{"formula": "a-InGaO (In:Ga = 1:1)", "case": "O atom (bonded to 1 In and 2 Ga; 3.05 Å from the defect) at an O vacancy (charge 0; the missing O was bonded to 1 In and 2 Ga; nearest metals Ga at 1.4 Å, In at 1.9 Å, Ga at 2.2 Å, In at 3.6 Å and Ga at 3.7 Å)", "xc": "r2SCAN", "remark": "not checked against measurements; a learned potential made the glass; with the core hole its sign may differ", "initial-state ΔBE(O 1s) vs. the O mean in the defect-free film [eV]": 0.45, "O 1s BE shift (initial state only, same atom, defective minus pristine) [eV]": 0.29}
{"formula": "H diffusion into the stepped Ru(10-15) surface", "case": "H coverage 9.9 nm⁻² (10 per cell), least strongly bound atom, lowest-energy subsurface site at depth ≤ 2.15 Å → lowest-energy site at depth 2.15–4.3 Å, others stay on the surface", "xc": "rev-vdW-DF2", "remark": "not checked against measurements", "overall activation barrier E_a (not ZPE-corrected) [eV]": 0.66, "barrier zero-point correction ΔZPE [eV]": 0.06, "attempt frequency at 300 °C [s⁻¹]": 8.6e+12}
{"formula": "first intermediate in the aqueous cleavage of the Ge-O bond of Ge(SiH3)3-OH (a cluster model of SiGe) by F⁻", "case": "3 further explicit waters, etchant at 1 mol/L, associative path; at this point: adduct", "xc": "ωB97M-V/SMD//B3LYP-D4", "Wiberg bond order between the central Ge and the leaving O": 0.54, "IAO partial charge of the central Ge [e]": 0.33, "q_IAO(leaving O) [e]": -0.84, "Wiberg bond index of the newly formed Ge–F bond": 0.18}
{"formula": "zinc-blende GaAs", "sg": "F-43m", "case": "B on Ga's site next to a vacancy of Ga, charge -2, spin 1/2, about Cs symmetry, nucleus: Ga with 4 As at 2.44 to 2.50 Å, 2.5 Å from the atom with the most spin, mean of 2 alike", "xc": "HSE06", "remark": "the isotropic part lacks core polarization", "⁶⁹Ga principal hyperfine coupling constant (smallest in magnitude) [MHz]": -36.8, "middle principal value of A(⁶⁹Ga) by magnitude [MHz]": -46.2, "⁶⁹Ga A-tensor eigenvalue of largest magnitude [MHz]": -49.7}
{"formula": "cleavage of nitrogen from surface-bound CHCHN, with C2H2 and N both staying adsorbed, on NiAl(100) terminated by aluminum", "xc": "optB88-vdW//rev-vdW-DF2", "remark": "the same calculation in rev-vdW-DF2 missed its lab check; a much lower path may exist", "activation barrier relative to the adsorbed reactant [eV]": 1.69}
{"formula": "TaN", "sg": "P-6m2, #187", "case": "P(i), kick-out geometry (lowest energy), P in the N site with the ejected N nearby, neighbours of P: 1 N, 6 Ta, host N moved off lattice positions, P2(g) reference", "xc": "r2SCAN", "remark": "not checked against measurements; the small cell strains the interstitial, raising its energy", "heat of solution without zero-point correction [eV]": 6.31, "solution energy E_sol including zero-point energy [eV]": 6.38}
{"formula": "hydroxylated α-Al2O3(1-102), with 4.1 terminal OH and 4.1 bridging OH per nm²", "case": "surface Al atom (bonded to 5 O, and to C of the adsorbate; 1.6 Å below the adsorbate-free surface's top heavy atom) beside reacted AlMe3 (split into C2H6Al (on Al and O) and CH3 (on Al)), coverage 0.82 per nm²", "xc": "PBEsol ΔSCF on r²SCAN+rVV10 geometries", "remark": "its lab check passed, but had no case like this; its calibration, in a metal, may not carry over; other products may be lower", "BE(Al 2p3/2) relative to E_vac of the surface prior to adsorption (single-line experimental calibration) [eV]": 78.98}
{"formula": "(0001)-oriented β-Si3N4 with 6.0 NH2 and 6.0 NH surface species per nm²", "case": "band of the scissor of NH2 bonded to Si (one mode per cell) at the reacting site after the step N-HfCl3* + N2H4 → N-HfCl2(NHNH2)* + HCl (earlier: HfCl4 binds at N-H and loses Cl as HCl), 1.5 nm² surface cell", "xc": "rev-vdW-DF2", "remark": "such values missed their lab check in r2SCAN+rVV10; the product may have lower forms", "harm. freq. [cm-1]": 1532}
{"formula": "fluorinated monoclinic HfO2(001), with 7.6 bridging F per nm²", "case": "surface Hf atom (bonded to 4 O and 2 F, and to C of the adsorbate; 1.1 Å below the adsorbate-free surface's top heavy atom) beside intact adsorbed CO, coverage 0.95 per nm²", "xc": "r²SCAN ΔSCF on r²SCAN+rVV10 geometries", "remark": "its lab check passed, but had no case like this; one of several forms of this termination; the surface is metastable, as it has a lower form; less sure for a transition metal in a compound", "Hf 4f7/2 relative binding energy (substrate line set to zero) [eV]": 0.16, "initial-state component of the Hf 4f7/2 binding energy shift with respect to the substrate line [eV]": -0.15, "Hf 4f7/2 XPS shift due to final-state effects, measured from the substrate's own peak [eV]": 0.31}
{"formula": "N2H4 adsorbed on Mo(110) precovered with 2.3 (EtCp) per nm²", "case": "1.75 nm² cell", "xc": "optB88-vdW//rev-vdW-DF2", "remark": "the same calculation in rev-vdW-DF2 missed its lab check on clean surfaces; the clean surface's cell may differ in width", "change in adsorption energy relative to the clean surface (positive = weaker binding) [eV]": 0.76}
{"formula": "Ru2Al3", "sg": "I4/mmm, #139", "case": "vacancy-mediated titanium diffusion, replacing aluminum, with an aluminum-site vacancy as its partner", "xc": "PBEsol on r²SCAN geometries", "remark": "the same calculation in r2SCAN missed its lab check; a lower, disordered structure isn't counted; an upper bound", "E_a for diffusion at constant c_v [eV]": 0.91}
{"formula": "reconstructed clean β-Ga2O3(010)", "case": "recoil ejection of O from the surface, kicked atom O, the highest in the slab, with 2 O-Ga bonds to the surface, launched at 25° to the outward surface normal, azimuth random among open directions, cell area 1.37 nm², 0 K", "xc": "r2SCAN", "remark": "on a coarse k-mesh that may miss the band edges", "calculated band gap E_g of the slab prior to recoil [eV]": 1.99}
{"formula": "otherwise H-covered Ge(001)-2×1", "case": "reaction B2H6(g) → BH3* + BH3(g) (dissociative adsorption; one BH3 stays on the B atom) at the two atoms of one dimer (bare Ge and bare B), 2.56 nm² cell", "xc": "RPBE//r²SCAN+rVV10", "remark": "not checked against measurements", "overall reaction energy, from separated reactants to separated products [eV]": 0.31}
{"formula": "a 5-atom Ta cluster on α-cristobalite SiO2(101) with 2.4 OSiMe3 and 2.4 OH per nm²", "case": "lowest heaped or upright form", "xc": "r²SCAN+rVV10", "remark": "may include a change of the surface itself; an atom lies within the surface", "minimum intra-cluster Ta-Ta bond length [angstrom]": 2.50, "nearest-neighbor distance to a surface O atom [angstrom]": 2.10, "cluster charge by Bader (QTAIM) partitioning [e]": 1.28, "Hirshfeld net spin population N↑ − N↓ of the cluster [Bohr magnetons]": 1.0, "E_adh (vs. isolated cluster at its as-adsorbed geometry, positive if bound) [eV]": 2.71}
{"formula": "a-InGaO (In:Ga = 3:1)", "case": "O atom (neighbours In at 2.06 Å (which has 6 O), In at 2.06 Å (5 O), In at 2.17 Å (6 O)), quenched, defect-free, sample ID 8", "xc": "LAK ΔSCF on r²SCAN geometries", "remark": "not checked against measurements; a learned potential made the glass", "XPS chemical shift ΔE_b of the O 1s level relative to its mean in the defect-free film [eV]": -0.57}
{"formula": "4H-SiC", "sg": "P63mc, #186", "case": "Al(Si)–Ge(Si), 4H polytype, charge 0, spin 1/2, on the hexagonal site of Si and the hexagonal site of Si, about C1 symmetry, nucleus: C with 3 Si at 1.85 to 1.87 Å and 1 Al at 2.01 Å, with the most spin", "xc": "r²SCAN on HSE06 geometries", "remark": "probably depends on the cell's size", "spin density integrated over the atom's Voronoi cell [electrons]": 0.124}
{"formula": "F-43m GaP with [Ge_P] = 1.5×10²¹ cm⁻³ (6.25% of P sites)", "case": "periodic neutral impurities, r2SCAN lattice of the undoped host, spin-orbit coupling neglected", "xc": "r2SCAN", "remark": "the same calculation in HSE06 missed its lab check", "calculated doping-induced band gap change between the host-like band edges [eV]": -0.221}
{"formula": "gaseous Ir(thd)(CO)2", "case": "name: dicarbonyl(2,2,6,6-tetramethyl-3,5-heptanedionato)iridium", "xc": "binary-encounter-Bethe (BEB) theory on G0W0 levels//ωB97X-D3(BJ)", "remark": "not checked against measurements", "total electron ionization cross section at 70 eV [Å²]": 45.2, "total electron ionization cross section at 100 eV [Å²]": 44.6, "total electron ionization cross section at 200 eV [Å²]": 36.0, "total electron ionization cross section at 500 eV [Å²]": 21.5, "total electron ionization cross section at 1000 eV [Å²]": 13.1}
{"formula": "trivalent Si center back-bonded to two Si atoms and one O atom near the Si(001)/HfSiO4 interface", "case": "0.6 Å into the Si from interface 2, the lower (001) face of Si against HfSiO4, total charge 0, reaction: Si• + HCl → Si-Cl + H", "xc": "RPBE", "remark": "one path at one site in one model; an end point may not be fully relaxed; not checked against measurements", "ΔE of reaction, isolated reactants to isolated products [eV]": 1.57}
{"formula": "single S atom inserted into amorphous MoN", "case": "avg. across cells", "xc": "r2SCAN", "remark": "not checked against measurements; a most stable site has a host atom moved to another place, and a lower one may have been missed; a cell of the glass isn't fully settled; a learned potential made the glass", "zero-point correction to the solution energy at the most stable site (from triplet S2 gas) [eV]": 0.03}
{"formula": "cubic GaP", "case": "Ag(i)", "xc": "r²SCAN with HSE06 band edges", "remark": "a lower state may be missing; less sure for a partly filled d or f shell", "transition level (+/-) above E_v [eV]": 1.82, "transition level (+/-) below E_c [eV]": 0.44}
{"formula": "a-InGaO (In:Ga = 1:5)", "case": "O atom (bonded to 3 Ga; 2.93 Å from the defect) at an O vacancy holding one H (charge -1; as H on metal; the missing O was bonded to 3 Ga; nearest metals Ga at 2.0 Å, Ga at 2.2 Å, Ga at 2.2 Å, Ga at 3.4 Å and In at 3.5 Å)", "xc": "LAK on r²SCAN geometries", "remark": "such values missed their lab check; a learned potential made the glass; it may ionize in a larger cell; metals trap two of the electrons, and in HSE06 such forms are almost never as stable as charge +1", "¹⁷O quadrupole coupling constant (C_Q) [MHz]": 6.09}
{"formula": "surface reaction CH3_ads → CH2_ads + H_ads on CoSi2(110), Co/Si termination", "xc": "optB88-vdW//rev-vdW-DF2", "remark": "the same calculation in rev-vdW-DF2 missed its lab check", "activation barrier relative to the adsorbed reactant [eV]": 0.70}
{"formula": "Si(100)-(2×1), with one NH2 and one H on each dimer, and every NH2 on the same side of the row", "case": "Si atom (in ClH2Si; bonded to 2 H and Cl, and to N of the surface) of the adsorbed product of the step N-H* + SiH2Cl2 → N-SiH2Cl* + HCl, coverage 0.85 per nm²", "xc": "r²SCAN ΔSCF on r²SCAN+rVV10 geometries", "remark": "its lab check passed, but had no case like this; the product may have lower forms", "BE(Si 2p3/2) relative to E_vac of the surface prior to adsorption (single-line experimental calibration) [eV]": 105.98, "Si 2p3/2 relative binding energy (substrate line set to zero) [eV]": 2.73, "initial-state component of the Si 2p3/2 binding energy shift with respect to the substrate line [eV]": 1.04, "Si 2p3/2 XPS shift due to final-state effects, measured from the substrate's own peak [eV]": 1.69}
{"formula": "WSi2", "sg": "I4/mmm, #139", "case": "C11b-type structure, tensile axis [111], uniaxial stress state", "xc": "r2SCAN", "remark": "not checked against measurements; in r2SCAN an instability sets in before the peak", "ε_eng at peak tensile stress [%]": 17.5}
{"formula": "In diffusion along the coincidence interface of Rh(111) with Ti-terminated TiN(111)", "case": "matched at 16:13 surface cells, rotated by 13.9°, TiN strained by -0.4% and -0.4%", "xc": "r2SCAN", "remark": "this method missed its lab check; an idealized interface; metastable, as the host can rebuild around the defect", "diffusion barrier of the In_RhV_Rh pair along [-101] [eV]": 1.92, "diffusion barrier of the In_RhV_Rh pair along [1-21] [eV]": 1.92}
{"formula": "isolated In adatom on a 1T-HfS2 monolayer", "case": "not reacted with the substrate", "xc": "r²SCAN+rVV10", "remark": "this method missed its lab check", "energy required to remove the adatom from the surface to vacuum as a free atom [eV]": 2.26}
{"formula": "gaseous Ni(OH)(acac)", "case": "name: (acetylacetonato)(hydroxo)nickel", "xc": "G0W0@ωB97X-D3(BJ)//ωB97X-D3(BJ)", "remark": "not checked against measurements", "E_B of occupied level 25 (numbered from the HOMO, degenerate levels grouped) [eV]": 14.6, "E_B of occupied level 26 (numbered from the HOMO, degenerate levels grouped) [eV]": 14.9, "E_B of occupied level 27 (numbered from the HOMO, degenerate levels grouped) [eV]": 15.2, "E_B of occupied level 28 (numbered from the HOMO, degenerate levels grouped) [eV]": 15.2, "E_B of occupied level 29 (numbered from the HOMO, degenerate levels grouped) [eV]": 15.6, "E_B of occupied level 30 (numbered from the HOMO, degenerate levels grouped) [eV]": 15.6}
{"formula": "In on P's site near the interface of Al2O3 on In-terminated InP(001)", "case": "1.1 Å into the InP from interface 2, the lower cation-terminated (001) face of InP against Al2O3, at a site bonded to 4 In", "xc": "HSE06", "remark": "one site in one model; includes a wider rearrangement of the stack; this method missed its lab check", "(+2/0) charge transition level above the a-Al2O3 VBM [eV]": 2.22, "CTL (+2/0) depth below the a-Al2O3 CBM [eV]": 3.22, "E(0/-1) − E_V, with E_V of InP [eV]": 1.32, "thermodynamic transition level (0/-1), energy below the conduction band edge of InP [eV]": 0.00, "(0/-1) charge transition level above the a-Al2O3 VBM [eV]": 2.62, "CTL (0/-1) depth below the a-Al2O3 CBM [eV]": 2.82}
{"formula": "oxidation of the Si–H bond in the silicon cluster model SiH(SiH3)2–H by aqueous H2O2", "case": "4 additional explicit water molecules, 1 M etchant, stepwise oxidation", "xc": "r²SCAN-D4/SMD//B3LYP-D4", "remark": "this method missed its lab check; the change with temperature is unreliable", "log10(k_Eyring/s⁻¹) per bond at 80 °C with 1 mol/L etchant": -3.5}
{"formula": "bimolecular oxidative-addition reaction between Ru(CH2CHCHCH2)(CO)2(g) and H2O(g) producing RuH(CH2CHCHCH2)(OH)(CO)2(g)", "xc": "r²SCAN-D4//ωB97X-D3(BJ)", "remark": "the same calculation in ωB97M-V missed its lab check on activation energies; part of the path wasn't followed, so the barrier may be higher", "ΔH‡ (298 K, singlet path, vs. separated reactants) [kJ mol⁻¹]": 84.5}
{"formula": "a-InZnO (In:Zn = 1:1)", "case": "O atom (neighbours In at 2.06 Å (which has 5 O), In at 2.08 Å (5 O), In at 2.36 Å (6 O), In at 2.51 Å (6 O)), quenched, defect-free, sample ID 5", "xc": "LAK ΔSCF on r²SCAN geometries", "remark": "not checked against measurements; a learned potential made the glass", "XPS chemical shift ΔE_b of the O 1s level relative to its mean in the defect-free film [eV]": -0.16}